* rutile GeO2 (space group P42/mnm), vacancy of Ge, charge 0, spin 1, about Cs symmetry: PBEsol on HSE06 geometries (remark: a lower, rearranged state exists; the state is in doubt; the ground state is unsure) summed spin population Σρ(Ge) 0.04 electrons, summed spin population Σρ(O) 1.97 electrons
* α-cristobalite SiO2(101) with 2.4 OSiMe3 and 2.4 OH per nm², surface Si atom (bonded to O and 2 C, and to O of the adsorbate; 1.4 Å below the adsorbate-free surface's top heavy atom) beside reacted RuO4 (turned into CH3O4Ru (with CH3 from the slab, on Si)), coverage 0.61 per nm²: HSE06 ΔSCF on r2SCAN+rVV10 geometries (remark: its lab check passed, but had no case like this; one of several forms of this termination; other products may be lower) Si 2p3/2 XPS peak position on a binding-energy scale zeroed at the adsorbate-free surface's vacuum level and calibrated with one measured line 106.51 eV, XPS chemical shift of Si 2p3/2 from the substrate component -1.36 eV